First-principles data

C13H15NO [P-1, no. 2] | r²SCAN+rVV10 | average QTAIM atomic volume of C 9.0 Å3 | average QTAIM atomic volume of H 6.3 Å3 | average QTAIM atomic volume of O 18.7 Å3 | average QTAIM atomic volume of N 14.6 Å3
CsSbClF3 [I-42m, no. 121] | r2SCAN meta-GGA | in-plane (ab) hole effective mass 1.5 mₑ
La6Rh3Au [P21/m, no. 11] | r2SCAN meta-GGA | average QTAIM atomic volume of La 26.9 Å3 | average QTAIM atomic volume of Rh 32.7 Å3 | average QTAIM atomic volume of Au 37.3 Å3
MnF2 [Fm-3m] | r²SCAN+U | theoretical minimum direct band gap 4.11 eV [observed: MnF2 (rutile, P42/mnm): band gap 9.0 eV]
Sr2AlUS6 [P21/c, no. 14] | r2SCAN meta-GGA | max. atomic-sphere spin moment ms 1.18 Bohr magnetons | average spin splitting in the highest 1 eV of occupied states 0.014 eV | average spin splitting within 1 eV above the conduction band minimum 0.010 eV | ΔE (lowest non-altermagnetic order minus lowest altermagnetic order) 0.1 meV per magnetic atom
C18H30O24Zn3 [C2, no. 5] | HSE06 hybrid DFT | theoretical minimum direct band gap 4.46 eV | theoretical Eg (with SOC) 4.40 eV
Y3MgAg2 [P4/mmm, no. 123] | r2SCAN meta-GGA | V/N 25.1 Å^3/atom
TaMoGa [I4mm, no. 107] | r2SCAN meta-GGA | hyperbolic window width 0.00 eV | absorptive part ε2 of the interband dielectric function averaged from 800 to 2500 nm 27
Pd5ZnSe [P4/mmm] | r2SCAN meta-GGA | Pd 4d electron count per atom (filled states) 9.3 | normalized first moment of the occupied Pd 4d projected density of states about EF -2.77 eV | Zn 3d electron count per atom (filled states) 10 | normalized first moment of the occupied Zn 3d projected density of states about EF -6.87 eV | Se 4p electron count per atom (filled states) 4.3 | normalized first moment of the occupied Se 4p projected density of states about EF -5.48 eV
NbW6Mo3 [P21/m, no. 11] | r2SCAN meta-GGA | DOS(EF) (with SOC) 0.38 per eV per atom
Sr2Ni3GaGe4 [P-4m2, no. 115] | r2SCAN meta-GGA | hyperbolic window width 0.00 eV | absorptive part ε2 of the interband dielectric function averaged from 800 to 2500 nm 31
La3RuPd [P-1, no. 2] | r2SCAN meta-GGA | magnitude of e²qQ/h at the Pd site 146 MHz | highest Pd NQR frequency 39.8 MHz
BaMgMoF7 [P21/c] | r²SCAN+U | convex hull distance ΔE_hull 0.0 meV per atom | crystallographic density Dx 4.71 g/cm3
Pt7Zn3 [C2/m, no. 12] | r2SCAN meta-GGA | average QTAIM charge of Pt -0.32 e | average QTAIM charge of Zn 0.75 e
FeTi4(PO4)6 [P-1, no. 2] | HSE06 hybrid DFT | maximum absolute site-projected moment within Fe spheres 3.57 Bohr magnetons
NiGaBO4 [Cmcm, no. 63] | r²SCAN+U | B–O nearest-neighbor distance 1.45 Å | Ga–O nearest-neighbor distance 1.83 Å | Ni–O nearest-neighbor distance 2.05 Å
Cs2PdI2Br2 [Pmm2, no. 25] | r²SCAN+rVV10 shifted to the HSE06 gap | zero-frequency electronic refractive index 1.86 | optical permittivity ε_opt 3.45 | refractive index at a wavelength of 589 nm 1.95 | birefringence in the long-wavelength limit 0.262 | birefringence at 589 nm 0.360 | direct optical absorption onset E_onset at 1 μm⁻¹ 2.88 eV
C10H8I4N2Pd [P21/c, no. 14] | r²SCAN+rVV10 | principal EFG component Vzz at the N site -4.06 ×10²¹ V/m² | N-site field-gradient asymmetry parameter 0.03 | magnitude of e²qQ/h at the N site 2.01 MHz | highest N NQR frequency 1.52 MHz
Ba2Pd3As5 [Ibam] | r2SCAN meta-GGA | V/N 21.7 Å^3/atom
Gd2H2IBr3 [P3m1, no. 156], 155Gd nuclear gamma resonance (NGR) spectrum | r²SCAN+rVV10 | average isomer shift relative to the SmPd3 source 0.62 mm/s
Sc6TiRh5 [Cmmm, no. 65] | r2SCAN meta-GGA | theoretical band gap 0.00 eV
C11H11N5O4 [P-1, no. 2] | r²SCAN+rVV10 | E(VB) − E(VB−1) 0.02 eV
BaCaSn2O6 [Pmn21, no. 31] | r2SCAN meta-GGA | V/N 13.4 Å^3/atom
FeCuP [P4/nmm, no. 129] | r2SCAN meta-GGA | magnetic moment per atom 0.00 μB per atom